Computed values

* (010)-oriented ordered NbAs0.5P0.5 surface [Imm2], 6.9 Å thick film: DFT-PBE density of states within about 0.2 eV of the Fermi energy 0.652 states/eV per atom
* (001)-oriented Ta2WSi6 surface [C222], 19.6 Å thick film: DFT-PBEsol density of states within about 0.2 eV of the Fermi energy 0.495 states/eV per atom
* TaC, (11-20) film, about 11 Å thick, with Ge for the outermost C: r2SCAN+SOC density of states within about 0.2 eV of the Fermi energy 0.674 states/eV per atom
* (010)-oriented NbMo surface [Cmmm], 13.8 Å thick film: DFT-PBE density of states within about 0.2 eV of the Fermi energy 0.806 states/eV per atom
* NiS [Fm-3m]: DFT-PBE density of states within about 0.2 eV of the Fermi energy 0.660 states/eV per atom, ⟨v_F⟩ 6.871 10⁵ m/s
* ordered Hf0.5Zr0.5, thin (11-20)-oriented layer, approximately 8 Å thick: DFT (LDA) (remark: doubtful) density of states within about 0.2 eV of the Fermi energy 0.973 states/eV per atom
* orthorhombic WTe2, 2D sheet, 1L: rVV10 density of states within about 0.2 eV of the Fermi energy 0.176 states/eV per atom
* Sc2BC2, thin (110)-oriented layer, approximately 9 Å thick: DFT-PBEsol density of states within about 0.2 eV of the Fermi energy 0.315 states/eV per atom